Within HSE06, NaCsPH (P3m1, #156) is found to have a calculated bandgap of 1.89 eV.
RhNb (Pm-3m, #221) (same cell size and shape as MnRh) was studied in HSE06, where its calculated bandgap equals 0.00 eV. In the lab, unstrained RhNb (L1_0, P4/mmm) shows a band gap of 0 eV (a metal, no gap).
Within r²SCAN, D019 GaFe3 is found to have a magnetization M of 1.85 μ_B/atom.
ZnPbS2 (Pmn2_1, #31) was studied in LDA (remark: doubtful: it relaxed to a cell whose proportions differ from the given one's by over 8%), where its electron effective mass equals 0.32 m0.
Within PET-OMAD-S (machine-learned potential), Rb2HCl (P4/mmm) is found to have a V/N of 32.2 Å^3/atom.
ZnPb3STe3 (R3m, #160) (same cell size and shape as Pb3CdSTe3) was studied in LDA (remark: doubtful: the gap is so narrow that the bands may be crossed or inverted), where its calculated bandgap equals 0.07 eV.
Mg2Ba2SeS3 (Pmm2, #25) (+2% axial strain along [001] at fixed cross-section) was studied in DD-r2SCANH, where its calculated bandgap equals 3.77 eV.
SnZr2 (I4/mcm, #140) was studied in r²SCAN, where its DOS near E_F (about ±0.2 eV) equals 0.411 states/eV per atom, its intraband plasma frequency ω_p (isotropic average) equals 3.347 eV, its intraband plasma frequency ω_p (E ∥ ab) equals 2.668 eV, its bare c-axis plasma frequency ω_p,c equals 4.402 eV, its bulk resistivity × MFP, directional mean equals 23.07 10⁻¹⁶ Ω m² and its ρλ perpendicular to the c-axis equals 32.35 10⁻¹⁶ Ω m².